DFT results

crystal & space group & functional & remark & me* [m0] \\
\hline
potassium gallium bismuth oxide (K₂GaBiO₄) & P2/m & DFT (r2SCAN) & - & 0.62 \\
Y₂O₂ClBr & P4mm & SOGGA & - & 0.83 \\
scandium aluminum nitride (Sc₃Al₂N₅) & C2/m & DFT (r2SCAN) & - & 0.36 \\
YTeCl & P4/nmm & DFT (LDA) & - & 0.40 \\
potassium scandium bismuth telluride (K₂ScBiTe₄) & P2/m & DFT (PBEsol) & doubtful & 0.71 \\
barium zirconium palladium oxide (Ba₂ZrPdO₆) & Fm3̄m & mBEEF & doubtful & 0.38 \\
rhodium scandium aluminum sulfide (RhSc₂AlS₆) & R3̄ & DFT (LDA) & - & 1.24 \\
strontium thallium indium chloride (Sr₂TlInCl₆) & R3 & DFT (PBEsol) & - & 0.91 \\
Bi₄As₂Se₃ & P3̄m1 & r²SCAN+D3(BJ) & - & 0.11 \\
AgAl3As2Se2 & P-4m2 & DFT (r2SCAN) & - & 0.16 \\
lutetium copper silver oxide (Lu₃CuAg₂O₆) & C2/m & r²SCAN+rVV10 & - & 0.57 \\
Mg₃BN₃ (magnesium boronitride) & P4/mmm & MN15-L & - & 0.28 \\
Be₂Si₂AsP₃ & C2 & DFT (LDA) & - & 0.32 \\
Cs₄KCuO₂Te & P4/mmm & r²SCAN+D4 & - & 0.49 \\
rubidium lithium arsenide (RbLi₂As) & R3̄m & hybrid DFT (HSE06) & - & 0.22 \\
In₂Sb₂S₃Se₃ & R3m & DFT (LDA) & doubtful & 0.27 \\
Zn₃Pb₃Se₅Te & P3m1 & DFT (r2SCAN) & - & 0.77 \\
Sr6HfO8 & Fm-3m & DFT (r2SCAN) & - & 0.50 \\
LaY3Se6 & Fdd2 & DFT (r2SCAN) & - & 0.48 \\
GaSbO₄ (gallium antimonate) & F4̄3m & DFT (r2SCAN) & - & 0.33 \\
magnesium cadmium zinc selenide (MgCdZn₃Se₅) & Imm2 & DFT (r2SCAN) & - & 0.14 \\
NaCaBi & F-43m & DFT (LDA) & - & 0.13 \\
Zn₂HgSbI₃ & Pm & DFT (r2SCAN) & - & 0.14 \\
sodium lithium oxide (NaLi₅O₆) & Cm & PBEsol+D3 & - & 1.39 \\